Simulation summary

HSE06@PBE predicts that tetragonal CsI₃Pb has a computed VBM–CBM gap of 1.88 eV.
PBE0@PBE predicts that Al₂CaO₆Sn (R32) has a computed min. direct gap of 3.458 eV.
PBE gives PbCdSeTe (R3m) (at 8 GPa) a volume per atom of 25.8 Å3/atom.
PBE predicts that orthorhombic BaO₃Ti (+2.4% biaxial strain in the (001) plane) has a computed min. direct gap of 2.838 eV. Measurements on unstrained BaO3Ti (P4mm) find a smallest direct gap of 3.05 eV (298 K, optical absorption).